First-principles data

monoclinic Ag2In2TeSe3 (space group C2, No. 5), (210)-oriented surface by r2SCAN+rVV10 => surface formation energy 0.47 J/m2